* MgBeSi2As4 (I-42m): the RPA on the rivals' mixture (on r2SCAN's orbitals) ΔE_RPA relative to the competing phase mixture 68 meV per atom
* Nb4CN2 (Cmmm, #65): the RPA on the rivals' mixture (on r2SCAN's orbitals) ΔE_RPA relative to the competing phase mixture 39 meV per atom